Ni2Ga (P63/mmc), r2SCAN structure by HSE06 + Boltzmann transport with a constant mean free path (remark: the same calculation in r2SCAN missed its lab check; the lattice has imaginary phonons at 295 K in one or more functionals; a component's sign depends on the scattering that is assumed; so anisotropic that a polycrystal's value can lie far from the mean) => ordinary weak-field Hall coefficient at 295 K (negative if electron-like) (field along a) 0.025 ×10⁻¹⁰ m³/C, ordinary weak-field Hall coefficient at 295 K (negative if electron-like) (field along c) 0.851 ×10⁻¹⁰ m³/C, ordinary weak-field Hall coefficient at 295 K (negative if electron-like) (averaged over directions) 0.301 ×10⁻¹⁰ m³/C
RuAl(110) (clean surface), Cl atom (in Cl2Si; bonded to Si; one of 2 alike) of reacted SiHCl3 (split into Cl2Si (on Ru), H (on Ru) and Cl (on Al and Ru)), 1.00 nm⁻² coverage by r²SCAN ΔSCF on r²SCAN+rVV10 geometries (remark: not checked against measurements; other products may be lower) => core-level Cl 2p3/2 binding-energy shift (relative to Cl bonded to Si in gaseous SiHCl3, after adding the adsorbate-free surface's work function) -3.29 eV, initial-state part of the Cl 2p3/2 shift (relative to Cl bonded to Si in gaseous SiHCl3, after adding the adsorbate-free surface's work function) -0.72 eV, final-state (screening) part of the Cl 2p3/2 shift (relative to Cl bonded to Si in gaseous SiHCl3, after adding the adsorbate-free surface's work function) -2.57 eV
bixbyite indium oxide (Ia-3, No. 206), zirconium-oxygen pair (Zr_In–O_i), charge +1, on the In site with 6 O at 2.13 to 2.23 Å, atom: O with 1 O at 1.48 Å, 1 Zr at 2.09 Å and 1 In at 2.13 Å, part of the defect by r²SCAN ΔSCF (remark: such values missed their lab check) => core-level O 1s binding-energy shift (relative to the perfect crystal) 2.62 eV, initial-state part of the O 1s shift (relative to the perfect crystal) 2.18 eV, final-state (screening) part of the O 1s shift (relative to the perfect crystal) 0.44 eV
slab of Si(111) whose top-layer atoms are each capped with one Br, etch step (*Si)3SiBr + HF(g) → (*Si)3SiF + HBr(g) (HF replacing Br), in-plane cell area of 1.15 nm² by HSE06-D3(BJ)//r²SCAN+rVV10 with a CCSD(T) cluster correction (remark: not checked against measurements) => adsorption energy before reaction (negative if bound) -0.15 eV, reaction energy (from the separated reactants to the separated products) -0.07 eV, reaction energy (from the separated reactants to the adsorbed products, before desorption) -0.34 eV, desorption energy of the gaseous product 0.27 eV
amorphous InGaZnO4 of low density (4.75 g/cm³), In atom (with a share of the trapped electrons; neighbours O at 2.17, 2.20 and 2.20 Å; nearest metal Zn at 2.54 Å; 2.87 Å from the defect) at an O vacancy (charge 0; the missing O was bonded to 2 In, 1 Ga and 1 Zn; nearest metals Ga at 2.0 Å, Zn at 2.5 Å, In at 2.6 Å, In at 2.9 Å and Zn at 3.3 Å) by r²SCAN (remark: a learned potential made the glass) => gain of s electrons in the atom's sphere (relative to the same atom without the defect) 0.20
gas-phase abstraction Ir(MeCp)(chd) + OH → Ir(cyclo[CH2CHCHCHCHCH])(MeCp) + H2O, chd: 1,3-cyclohexadiene by PW6B95-D3(BJ)//ωB97X-D3(BJ) (remark: the same calculation in ωB97M-V missed its lab check on transition metals' reaction enthalpies) => reaction enthalpy at 298 K -120.5 kJ/mol
fifth transition state in the aqueous cleavage of the Si-N bond of Si(NH2)2(OH)-NHSiH3 (a cluster model of silicon nitride) by HF with H3O⁺, 3 further explicit waters, etchant at 1 mol/L, its parts already together, associative path; at this point: Si-N breaks by ωB97M-V/SMD//B3LYP-D4 => Si-N Wiberg bond order (bond to the leaving group) 0.07, intrinsic atomic orbital charge on the central Si 1.89 e, intrinsic atomic orbital charge on the leaving N -1.02 e
AlN(10-10) (clean surface), surface Al atom (bonded to 3 N, and to S of the adsorbate; 0.1 Å above the adsorbate-free surface's top heavy atom) beside reacted H2S (split into SH (on Al) and H (on N)), 1.08 nm⁻² coverage by HSE06 ΔSCF on r²SCAN+rVV10 geometries (remark: its lab check passed, but had no case like this; other products may be lower) => core-level Al 2p3/2 binding-energy shift (relative to the substrate's own line) 0.55 eV
bare TiN(100) versus amorphous Si3N4 with 4.3 NH2 and 4.3 NH per nm², initial uptake of bis(cyclopentadienyl)ruthenium after the inhibitor aniline (100 Pa; a layer with a one-molecule gap in each cell wherever it stays), precursor at 10 Pa by transition-state theory on rev-vdW-DF2//r²SCAN+rVV10 (no better than guessing on published processes) (remark: this method missed its lab check on sticking probabilities; first steps on ideal surfaces, not a film's selectivity; one patch of a glass that a learned potential made; the slab has a lower form; this approach missed its lab check on selectivity; uptake on TiN(100) is rough) => log10 of the uptake rate on TiN(100) over that on Si3N4 (250 °C) 17.1, log10 of the uptake rate on TiN(100) over that on Si3N4 (350 °C) 14.5
gas-phase electron-impact dissociative ionization IrBr + e⁻ → Br⁺ + Ir + 2e⁻ by CCSD(T)//ωB97X-D3(BJ) (remark: not checked against measurements; includes a large, rough spin-orbit shift) => thermochemical threshold energy at 0 K 14.66 eV
rearranged fluorinated wurtzite ZnO(10-10) with surface F, after HF adsorption to a coverage of 0.7 nm⁻², cell area 1.34 nm² by r²SCAN+rVV10 (remark: a rebuilt layer, which a real surface needn't reach; from a provisional projection) => mean ICOHP of the intact back bonds to F, O before the modification (surface Zn bonded to 1 F of the added atoms) -1.88 eV, mean ICOHP of the intact back bonds to F, O after the modification (surface Zn bonded to 1 F of the added atoms) -1.66 eV
gaseous SnMe3(dmp), name: (3-dimethylaminopropyl)trimethyltin by ωB97M-V//ωB97X-D3(BJ) => change in the cation's energy on relaxing from the neutral's geometry (the cation is rearranged) -1.17 eV
dried amorphous SiO2, with strained, exposed Si and 1.4 free OH per nm², C atom (bonded to 2 H, C and Ru) of intact adsorbed (2,4-dimethylpentadienyl)(ethylcyclopentadienyl)ruthenium, coverage 0.69 per nm² by HSE06 ΔSCF on r²SCAN+rVV10 geometries (remark: not checked against measurements; one small patch, and a learned potential made the glass; the surface is metastable, as it has a lower form) => core-level C 1s binding-energy shift (relative to C bonded to 2 H, C and Ru in gaseous Ru(EtCp)(dmpd)) 1.44 eV
gas-phase dissociative electron attachment e⁻ + InCpMe → InCp + CH3⁻ by ωB97M-V//ωB97X-D3(BJ) (remark: not checked against measurements) => thermochemical threshold energy at 0 K 0.15 eV
RhSi (rhodium silicide) (P213, No. 198), off-center N on the Si site by LAK + defect scattering theory (remark: not checked against measurements; only the initial slope, as a whole at.% may add far less) => residual resistivity in the dilute limit 318 μΩ cm per at.%
gas-phase reaction [AlMe2(SMe)]2 → 2 AlMe2(SMe) by a collision-limit estimate on r²SCAN-D4//PBE0-D3(BJ) (remark: not checked against measurements) => log10 of an upper bound on the high-pressure rate constant in s⁻¹ (200 °C) 1.6, log10 of an upper bound on the high-pressure rate constant in s⁻¹ (300 °C) 5.0, log10 of an upper bound on the high-pressure rate constant in s⁻¹ (400 °C) 7.3
the gas-phase ion-pair formation e⁻ + Ru(C4H6)(CO)3 → Ru(C4H6)(CO)2⁻ + CO⁺ + e⁻, ligand: butadiene by ωB97M-V//ωB97X-D3(BJ) (remark: not checked against measurements) => thermochemical threshold energy at 0 K 14.63 eV
hydrolytic cleavage of the germanium–oxygen bond of the GeO2 model compound GeCl(OH)2-OGeH3 by H3O⁺ in aqueous acid, 1 M etchant, 3 more waters treated explicitly, associative channel by ωB97M-V/SMD//B3LYP-D4 (remark: this method missed its lab check) => Gibbs energy barrier at 25 °C (largest rise from the reactants or any minimum reached first) 52.4 kJ/mol, log10 of the Eyring rate per bond in s⁻¹ (25 °C, 1 mol/L of etchant) 3.6, log10 of the second-order Eyring rate constant per bond in L mol⁻¹ s⁻¹ (25 °C, dilute limit) 3.6
elementary step SiF4* → SiF3* + F* on Si-covered Mo(110) with 14.3 preadsorbed Si atoms per nm², A = 1.12 nm² by RPBE//rev-vdW-DF2 (remark: the clean surface's value is doubtful; it binds differently on the clean surface) => energy of the transition state less that on the clean surface, both relative to the gas 0.73 eV
NH2 adsorbed on Ru(0001) precovered with 5.9 N per nm², 1.02 nm² cell by RPBE//rev-vdW-DF2 (remark: the same calculation in rev-vdW-DF2 missed its lab check on clean surfaces) => formation energy (against NH3(g) and H2(g)) 0.02 eV, change in adsorption energy from the clean surface (positive if weaker) 0.21 eV
layer of Mo adatoms on the Si-terminated (10-11) surface of hexagonal MoSi2, A = 1.07 nm² by rev-vdW-DF2 (remark: not checked against measurements; the surface itself rearranges; lies above a mixture of thinner and denser layers in rev-vdW-DF2) => mean formation energy per adsorbate (3.7 per nm², against Mo(s)) 0.86 eV, mean formation energy per adsorbate (5.6 per nm², against Mo(s)) 0.78 eV
polar Pca2₁ ZrO2 containing Ga on 6.25% of cation sites together with compensating O-site vacancies on 1.56% of O sites, single-domain (001) epitaxial film at +3% in-plane biaxial strain, single Zr30Ga2O63 SQS, 1 ∥ long axis, 3 ∥ polarization defined relative to the fluorite phase by GGA-PBEsol (remark: not checked against measurements; the polar phase is strongly distorted) => piezoelectric constant e33 -2.15 C/m², piezoelectric constant e31 -3.04 C/m², piezoelectric constant e32 -2.14 C/m², piezoelectric constant e15 -0.62 C/m², piezoelectric constant e24 0.68 C/m²
4H-silicon carbide (P63mc, No. 186), carbon-site iron, 4H, Fe_C(k), q = 0, relaxed to an off-site Fe_i–V_C-like geometry, n_def = 1×10²⁰ cm⁻³ by PBEsol (partly with r²SCAN force constants) + T-matrix and Boltzmann transport (remark: the same calculation in r2SCAN missed its lab check; from a small supercell, whose images affect the defect strongly) => mean phonon-defect scattering rate from the mass change alone (2 THz) 0.22 ns⁻¹, mean phonon-defect scattering rate from the mass change alone (3 THz) 1.4 ns⁻¹, mean phonon-defect scattering rate from the mass change alone (4 THz) 5.9 ns⁻¹, mean phonon-defect scattering rate from the mass change alone (6 THz) 82 ns⁻¹, mean phonon-defect scattering rate from the mass change alone (8 THz) 93 ns⁻¹, mean phonon-defect scattering rate from the mass change alone (12 THz) 47 ns⁻¹
monoclinic HfO2 (P21/c), interstitial Hf, charge +3, spin 1/2, about C1 symmetry, nucleus: Hf with 7 O at 2.06 to 2.19 Å, 3.28 Å from the atom with the most spin by HSE (remark: hardly checked against measurements for such a metal; the orbital term is left out, and may be large; the isotropic part lacks core polarization) => isotropic ¹⁷⁷Hf hyperfine coupling a 6.18 MHz, axial ¹⁷⁷Hf hyperfine coupling b (A∥ = a + 2b) 0.20 MHz